| crystal | symmetry | method | result |
|---|---|---|---|
| Sc-Pt-Ni-Ga compound Sc4PtNi2Ga | R-3m, no. 166 | SCAN+rVV10 | V/N 16.7 A^3/atom |
| ordered In0.5Al0.5N | P3m1, no. 156 | HSE06 | mass per unit volume 5.481 g/cc; mean nearest-neighbour distance 1.949 Å; cell parameter a 3.307 Å; c-axis lattice parameter 5.431 Å; mean N-site bond distance (CN = 4) 2.033 Å |